DFT results

Task: estimate the GGA-PBEsol result for Ti₃Rh₂CoAl₃ (P-62m).
Answer: aggregate shear-wave velocity V_S 3.064 km/s and elastic Debye temperature θ_D 421.9 K

Task: estimate the GGA-PBEsol result for InAl3As3Sb (P3m1).
Answer: aggregate shear-wave velocity V_S 2.677 km/s and elastic Debye temperature θ_D 301.3 K

Q: What does GGA-PBEsol give for NiCo₂Sn₂ (P-6m2) (remark: not the ground state)?
A: The aggregate shear-wave velocity V_S is 2.667 km/s and the elastic Debye temperature θ_D is 359.8 K.

Task: estimate the GGA-PBEsol result for AuInSe₂ (P1).
Answer: aggregate shear-wave velocity V_S 1.169 km/s and elastic Debye temperature θ_D 132.0 K

Task: estimate the GGA-PBEsol result for SnTiO₃ (P2₁/m).
Answer: aggregate shear-wave velocity V_S 2.335 km/s and elastic Debye temperature θ_D 318.8 K

Q: What does rVV10 give for YAl₃Hf₂N₄ (Cm)?
A: The aggregate shear-wave velocity V_S is 2.994 km/s and the elastic Debye temperature θ_D is 418.0 K.

Q: What does PET-MAD-S 1.6 (machine-learned potential) give for ordered Sn₀.₅Ge₀.₅S₂ (Pc)?
A: The aggregate shear-wave velocity V_S is 2.038 km/s and the elastic Debye temperature θ_D is 226.8 K.

Task: estimate the r²SCAN result for La₂YAlN (P4/mmm).
Answer: aggregate shear-wave velocity V_S 3.048 km/s and elastic Debye temperature θ_D 343.8 K

Task: estimate the HSE result for Ta4Pt (C2/m).
Answer: aggregate shear-wave velocity V_S 2.143 km/s and elastic Debye temperature θ_D 277.1 K

Task: estimate the PET-OMat-S (machine-learned potential) result for Ca2ZnCd3Ga2Al2 (C2).
Answer: aggregate shear-wave velocity V_S 2.208 km/s and elastic Debye temperature θ_D 260.8 K

Q: What does GGA-PBEsol give for TiAuZnSi (Pmmm)?
A: The aggregate shear-wave velocity V_S is 2.527 km/s and the elastic Debye temperature θ_D is 342.4 K.

Q: What does r²SCAN give for Ti₄ZrV₃Ge₄ (I-42m)?
A: The aggregate shear-wave velocity V_S is 2.864 km/s and the elastic Debye temperature θ_D is 381.3 K.

Q: What does PET-OMAD-S (machine-learned potential) give for CoPt₃Si₈ (Pm-3m)?
A: The aggregate shear-wave velocity V_S is 2.181 km/s and the elastic Debye temperature θ_D is 298.1 K.

Q: What does MACE-MPA-0 (machine-learned potential) give for Cr₂MoSi (Ama2)?
A: The aggregate shear-wave velocity V_S is 3.974 km/s and the elastic Debye temperature θ_D is 567.2 K.

Task: estimate the r²SCAN result for MgTaIr2 (Pmmm).
Answer: aggregate shear-wave velocity V_S 2.521 km/s and elastic Debye temperature θ_D 335.7 K

Q: What does GGA-PBEsol give for In₂AlP₂As (I-4m2)?
A: The aggregate shear-wave velocity V_S is 2.733 km/s and the elastic Debye temperature θ_D is 313.0 K.

Task: estimate the PET-OMat-S (machine-learned potential) result for CoIr₂NiSi₂ (I-4).
Answer: aggregate shear-wave velocity V_S 2.255 km/s and elastic Debye temperature θ_D 315.0 K

Q: What does GGA-PBEsol give for Pt₂PdSn (P4/mmm)?
A: The aggregate shear-wave velocity V_S is 2.157 km/s and the elastic Debye temperature θ_D is 286.8 K.

Q: What does HSE give for Ti₆PdPt (Pm-3)?
A: The aggregate shear-wave velocity V_S is 2.563 km/s and the elastic Debye temperature θ_D is 342.0 K.

Task: estimate the PET-OMAD-S (machine-learned potential) result for Sr₄MgAsP₇ (Cm).
Answer: aggregate shear-wave velocity V_S 3.037 km/s and elastic Debye temperature θ_D 345.9 K

Task: estimate the r²SCAN result for ordered Rb₀.₅Cs₀.₅IO₃ (Pm).
Answer: aggregate shear-wave velocity V_S 1.786 km/s and elastic Debye temperature θ_D 218.5 K

Q: What does MACE-MPA-0 (machine-learned potential) give for La2Au4Zn3Cd (C222)?
A: The aggregate shear-wave velocity V_S is 1.042 km/s and the elastic Debye temperature θ_D is 126.1 K.

Q: What does PET-OMat-S (machine-learned potential) give for ordered ScTe₁.₇₅Se₀.₂₅ (P1)?
A: The aggregate shear-wave velocity V_S is 1.888 km/s and the elastic Debye temperature θ_D is 199.7 K.

Task: estimate the GGA-PBEsol result for LaTiC (Pmmn).
Answer: aggregate shear-wave velocity V_S 2.415 km/s and elastic Debye temperature θ_D 294.1 K

Q: What does GGA-PBEsol give for BeCd₂S₂Se (Imm2)?
A: The aggregate shear-wave velocity V_S is 2.238 km/s and the elastic Debye temperature θ_D is 267.9 K.

Q: What does GGA-PBEsol give for Cu₂SiSe₃ (Cmc2₁)?
A: The aggregate shear-wave velocity V_S is 2.400 km/s and the elastic Debye temperature θ_D is 293.5 K.

Q: What does GGA-PBEsol give for InGaAlP₃ (P3m1)?
A: The aggregate shear-wave velocity V_S is 3.304 km/s and the elastic Debye temperature θ_D is 391.5 K.

Q: What does GGA-PBEsol give for GaBP₂ (R3m)?
A: The aggregate shear-wave velocity V_S is 4.620 km/s and the elastic Debye temperature θ_D is 608.0 K.

Q: What does SevenNet-l3i5 (machine-learned potential) give for LaLuTa2O8 (C2)?
A: The aggregate shear-wave velocity V_S is 2.635 km/s and the elastic Debye temperature θ_D is 373.1 K.

Task: estimate the EAM (force field) result for Ta₆NiPt₃ (Amm2).
Answer: aggregate shear-wave velocity V_S 1.610 km/s and elastic Debye temperature θ_D 211.7 K

Task: estimate the DFT-LDA result for K₂CdCl₄ (C2/m) (remark: doubtful: it relaxed to a cell whose proportions differ from the given one's by over 8%).
Answer: aggregate shear-wave velocity V_S 2.138 km/s and elastic Debye temperature θ_D 243.6 K

Task: estimate the GGA-PBEsol result for Sc₃SbGa₄O₁₂ (P2).
Answer: aggregate shear-wave velocity V_S 3.266 km/s and elastic Debye temperature θ_D 475.0 K